Computed values

r²SCAN gives Al₄B₂As₅Sb (space group P3m1, trigonal) a K0 of 79 GPa.